First-principles data

| formula | case | method | remark | Ru 3d5/2 core-level binding energy relative to E$_F$ (calibrated against one experimental peak) [eV] | Ru 3d5/2 binding energy shift relative to the substrate peak [eV] |
|---|---|---|---|---|---|
| uncovered (0001) face of ruthenium | surface Ru atom (bonded to H and 9 Ru, and to C of the adsorbate; 0.1 Å above the adsorbate-free surface's top heavy atom; one of 2 alike) beside reacted SiH3(NEt2) (split into C4H10NSi (on Ru) and 3 × H (on Ru)), 0.99 nm⁻² coverage | RPBE ΔSCF on r2SCAN+rVV10 geometries | its lab check passed, but had no case like this; other products may be lower | 279.82 | -0.18 |